crystal; space group; functional; remark; ΔE_f [eV per atom]
Hg4SbB3O10; #8; PBE+D4; doubtful: it includes the strain energy of another functional's geometry; -1.28
MgCdZn2O4; #38; r2SCAN+D3(BJ); -; -1.81
FeMn7C2; #123; LDA; doubtful; 0.01
palladium(II) selenide; #84; r2SCAN; -; -0.40